Calculated properties

According to r2SCAN, Au on Sc's site in ScAl7N8 (space group Cm) (an ordered alloy) has a gold Bader net charge at a total defect charge of +2 of 0.80 e, a gold Bader net charge at a total defect charge of +1 of 0.66 e, a gold Bader net charge at a total defect charge of 0 of 0.50 e, a gold Bader net charge at a total defect charge of -1 of 0.27 e and a gold Bader net charge at a total defect charge of -2 of -0.01 e.
At the r2SCAN level, Au on Ca's site in CaF2 (space group Fm-3m) (remark: this charge state isn't settled) shows a gold Bader net charge at a total defect charge of +2 of 1.90 e and a gold Bader net charge at a total defect charge of +1 of 1.61 e.
At the r2SCAN level, the gold interstitial in Dy2O3 (dysprosium(III) oxide) (space group Ia-3, #206) (remark: this charge state isn't settled) shows a gold Bader net charge at a total defect charge of -2 of -1.11 e.
According to r2SCAN, the gold interstitial in ZrO2 (zirconium oxide) (space group Pca2_1, #29) (remark: this charge state isn't settled) has a gold Bader net charge at a total defect charge of -4 of -0.87 e and a gold Bader net charge at a total defect charge of -5 of -0.88 e.